First-principles data

crystal  space group  system  method  remark  result
Cu₃Co  #65  -  EAM (force field)  without LO-TO splitting  highest phonon wavenumber at q = 0 (without LO–TO splitting) 291 cm^-1
NiPtTi₂Ge₂  #160  -  LDA  -  volume 15.7 Å³ per atom
CaMn2O3  Cmmm  -  r2SCAN  -  calculated band gap 0.00 eV
L12 Pd₃Ti  -  (111) plane strained biaxially by +2.4%, remaining dimensions unchanged  optB88-vdW  -  calculated band gap 0.00 eV